crystal & symmetry & system & functional & result \\
\hline
MgLaCuGa$_{2}$ & I$\bar{4}$m2 & - & OFR2 & electronic density of states near the Fermi level (within about 0.2 eV) 0.453 states/eV per atom \\
InCrO$_{3}$ & R$\bar{3}$ & (10$\bar{1}$1) facet, 8.6 Å thick film & r2SCAN+rVV10 & maximum local spin moment 2.470 Bohr magnetons \\